Computed values

GGA-PBEsol run on orthorhombic iron diselenide finished: arithmetic mean of the Voigt and Reuss shear moduli = 102.9 GPa, VRH-averaged elastic modulus E = 247.7 GPa, νH = 0.203, polycrystalline longitudinal sound velocity = 6.097 km s⁻¹, polycrystalline shear wave velocity = 3.720 km s⁻¹
HSE06+BSE run on Mg3ZnO4 (Pmmm), -3% uniaxial strain along [010] finished: real part of the complex refractive index at 589 nm with excitonic effects = 1.905
GGA-PBEsol run on SnPbBe2SeTe3 (Pm, monoclinic) finished: arithmetic mean of the Voigt and Reuss shear moduli = 20.46 GPa, VRH-averaged elastic modulus E = 52.33 GPa, νH = 0.279, polycrystalline longitudinal sound velocity = 3.272 km s⁻¹, polycrystalline shear wave velocity = 1.811 km s⁻¹, elastic Debye temperature θD = 200.7 K
GGA-PBEsol run on ZrCoSi (P4/nmm, tetragonal) finished: DOS within ~0.4 eV of EF = 0.742 states/eV per atom